Q: What does rev-vdW-DF2 give for the band of the Hf-O stretch of OH bonded to two Hf (mixed with the antisymmetric Hf-O stretch of O bonded to three Hf; bend of OH bonded to two Hf; one mode per cell) at the reacting site before the step O-H* + (O)2HfCl2* → (O)3HfCl* + HCl (earlier: HfCl4 binds at O-H and loses Cl as HCl, then the grafted group loses Cl as HCl to another O-H; one surface proton had also moved) on hydroxylated monoclinic HfO2(001) (bridging OH density 7.6 nm⁻²) (cell covering 1.1 square nanometres) (remark: such values missed their lab check in r2SCAN+rVV10; less sure, as it couples to atoms that were held)?
A: The harmonic wavenumber is 415 1/cm.

Task: estimate the HISS result for C replacing Al in w-AlN (total spin moment of 1 μB in the 0 charge state and 0 μB in the -1 charge state) (remark: such values missed their lab check).
Answer: vertical emission energy for radiative electron capture at charge state 0 0.28 eV, E_abs for electron photoemission to the conduction band from q = -1 (vertical) 3.83 eV, vertical transition energy for radiative hole capture, initial charge state -1 2.79 eV and vertical optical transition energy for hole ionization at q = 0 6.34 eV

Task: estimate the r2SCAN on r2SCAN+rVV10 geometries result for a free-standing (001) slab of polar orthorhombic (Pca21) ZrO2 with 6 cation layers (polar axis: c, cell: 1x2 (53 Å²), adsorbates per cell: 2 each of OH⁻ (positive face) and H⁺ (negative face), dopants per cell: 2 Y on Zr sites (middle layers), O vacancies per cell: 1) (remark: not checked against measurements; the doped film is only metastable; includes a rearrangement of a face; sensitive to the arrangement of H; its sign can depend on which middle layer the dopants took).
Answer: doping-induced change in the vacuum level difference (positive polar surface minus negative polar surface) -1.39 eV

Task: estimate the DD-r2SCAN result for S on O's site next to a vacancy of Ga in β-Ga2O3 (C2/m) (on the Ga site with 4 O neighbours at a mean 1.84 Å and the O site with 3 Ga neighbours at a mean 1.91 Å, net spin 0 μB at charge -1 and 1 μB at charge -2, in a metastable form at charge -1) (remark: the same atoms are lower as another defect; a lower electronic state was found; one charge is never the lowest (negative U); from an extrapolated curve; such values missed their lab check).
Answer: reorganization energy in charge state -2, from the optimized geometry of charge state -1 3.47 eV

Task: estimate the HSE06 on r2SCAN geometries result for AlN (P63mc) with Se on 2.78% of the N sites (1.3×10²¹ cm⁻³) (periodic array of neutral dopants, at the undoped r2SCAN lattice, site symmetry m, no spin-orbit coupling) (remark: not checked against measurements).
Answer: theoretical E − E_VBM of the second-lowest majority-spin impurity band in the gap, band average 4.07 eV, theoretical bottom of the second-lowest in-gap impurity band in the majority-spin channel, referenced to the valence band maximum 3.92 eV, theoretical top of the second-lowest in-gap impurity band (majority spin) vs. VBM 4.13 eV, occupancy of the second-lowest majority-spin band of impurity states in the forbidden gap 100 %, fraction of the second-lowest majority-spin impurity band in the gap localized on Se 0.0 % and proportion of the second-lowest in-gap impurity band localised on the neighbours of Se (majority spin) 22 %

Task: estimate the BEEF-vdW on rescaled rev-vdW-DF2 geometries result for hydrogen substituted for one silicon atom 1.4 Å beneath the silicon-terminated (011) surface of RhSi with the MnP-type structure (b < a < c, H at a side of the vacated site, vacancy formation included) (remark: the same calculation in rev-vdW-DF2 missed its lab check on pure metals).
Answer: E_subst(H_Si) relative to ½ H2(g) and Si(s) 2.33 eV and energy of the impurity at this site relative to the same kind of site 4.2 Å deep (negative means more stable here) -0.23 eV

Q: What does DFT-r2SCAN give for a Zn atom (bonded to 4 O; 3.90 Å from the defect) at an O vacancy with two H 4.3 Å away (charge 0; as two H on metals; the missing O was bonded to 4 In; the metals nearest to the vacant site are In at 2.2 Å, In at 2.7 Å, In at 2.7 Å, In at 2.9 Å and Zn at 3.0 Å) in a-InZnO (In:Zn = 1:2) (remark: not checked against measurements; a learned potential made the glass; includes a lasting rearrangement of the glass; with the core hole its sign may differ)?
A: The Zn 1s binding energy shift in the initial-state approximation, relative to the Zn mean in the pristine film is 0.11 eV and the defect-induced initial-state shift in the Zn 1s binding energy of the same atom is 0.00 eV.

Task: estimate the transition-state theory on ωB97M-V//r2SCAN+rVV10 result for the reaction PH3(g) → PH2* + H* (dissociative adsorption; PH2 goes to the Ga atom and H to the N atom) at two bonded surface atoms (bare Ga and bare N) on bare GaN(10-10) surface (cell cross-section 1.32 nm² parallel to the surface) (remark: r2SCAN+rVV10 missed its lab check on barriers).
Answer: decadic logarithm of the rate per available site in 1/s, from the gas phase over the barrier, at 1 Torr and 700 °C 2.4, decadic logarithm of the rate per available site in 1/s, from the gas phase over the barrier, at 1 Torr and 900 °C 2.6, decadic logarithm of the rate per available site in 1/s, from the gas phase over the barrier, at 1 Torr and 1100 °C 2.7, log10(k/s⁻¹) from the adsorbed state at 700 °C 8.2, log10(k/s⁻¹) from the adsorbed state at 900 °C 9.1 and log10(k/s⁻¹) from the adsorbed state at 1100 °C 9.7

Task: estimate the RPBE on r2SCAN geometries result for vacancy-mediated migration of Bi in Ag (Fm-3m) (Ag-site substitutional–vacancy pair, vacancy also on the Ag site) (remark: the same calculation in r2SCAN missed its lab check on differences between solutes).
Answer: diffusion activation energy at the equilibrium vacancy concentration 0.98 eV and diffusion activation energy at constant vacancy concentration 0.35 eV

Task: estimate the RPBE//r2SCAN+rVV10 result for the reaction OH* + EtOH → OEt* + H2O (surface group's replacement) on hydroxylated TiO2 (anatase) (001), 4.7 terminal OH/nm^2 (cell cross-section 1.28 nm² parallel to the surface) (remark: not checked against measurements).
Answer: forward reaction barrier from the adsorbed state 1.07 eV, saddle-point energy relative to the separated reactants 0.73 eV, ΔE‡_rev (adsorbed products) 0.19 eV and energetic span δE, max(Ej − Ei) with state j after state i, desorption included 1.07 eV

Task: estimate the r2SCAN+rVV10 result for the band of the O-H stretch of weakly hydrogen-bonded OH bonded to two Al (3 modes per cell) at the reacting site after the step O-H* + HfBr4 → O-HfBr3* + HBr on α-Al2O3(0001) (hydroxylated, bridging OH: 15.3 nm⁻²) (cell covering 1.4 square nanometres) (remark: such values missed their lab check in r2SCAN+rVV10; the product may have lower forms).
Answer: lowest harmonic frequency in the band 3678 1/cm, harmonic wavenumber of the highest mode in the band 3716 1/cm, harmonic vibrational frequency for an electric field normal to the surface 3698 1/cm and harmonic frequency for in-plane polarization 3691 1/cm

Task: estimate the r2SCAN+rVV10 result for the reaction Hf-O + HBr → Hf-Br + H-O of one molecule with one Hf-O bond in amorphous HfSiO4 (at one 2.11 Å bond picked as typical, with the attacked Hf bonded to 6 O, and the leaving O to 1 Si and 2 Hf at angles of 92° and 135° to the bond) (remark: a learned potential made the glass; other bonds change too; the attacked bond doesn't fully break).
Answer: zero-point vibrational energy correction to the reaction energy (isolated molecule and bare glass as reactants) 0.16 eV

Task: estimate the r2SCAN ΔSCF on r2SCAN+rVV10 geometries result for an O atom (in C3H9NOZr; bonded to H and Zr, and to Zr of the surface) of the adsorbed product of the step (O)2Zr(NEtMe)2* + H2O → (O)2Zr(NEtMe)(OH)* + HNEtMe (earlier: Zr(NEtMe)4 binds at O-H and loses NEtMe as HNEtMe, then the grafted group loses NEtMe as HNEtMe to another O-H) on OH-terminated m-ZrO2(-111) (4.5 bridging OH nm⁻²) (coverage = 0.75/nm2) (remark: not checked against measurements; the product may have lower forms).
Answer: O 1s CLS relative to O coordinated to 2 H in an isolated H2O molecule -3.96 eV, initial-state part of BE(O 1s) − BE(1s of O bonded to 2 H in H2O gas) -0.65 eV and O 1s final-state shift (screening part only) vs. O bonded to 2 H in H2O(g) -3.31 eV

Task: estimate the r2SCAN on HSE06 geometries result for a defect pair of substitutional N and substitutional Si in diamond (C) (charge 0, spin 1/2, about Cs symmetry, nucleus: N with 2 C at 1.44 Å and 1 Si at 1.65 Å, part of the defect, 2.04 Å from the atom with the most spin) (remark: the sign means little, as η is near 1).
Answer: e²Qq/h (¹⁴N) -4.12 MHz

Q: What does ωB97M(2) with measured sublimation enthalpies and rev-vdW-DF2's formation energy of the solid give for the reaction 2 AlH(CH3)2(g) + RuO4(g) → RuAl2(s) + 4 CO(g) + 7 H2(g) (remark: the same calculation in ωB97M-V missed its lab check)?
A: The enthalpy change of the reaction at 298 K is -3.75 eV.

Q: What does HISS give for Si substituting for Hf near the a-HfO2/a-In3GaZn2O8 interface (6.2 Å into the amorphous HfO2 from interface 1, at a site bonded to 6 O, Fermi level at the VBM of amorphous In3GaZn2O8, against Si and hcp Hf) (remark: one site in one model; a hybrid's energy for a metal is a doubtful reference; not checked against measurements)?
A: The formation energy (q = 0) is 3.13 eV.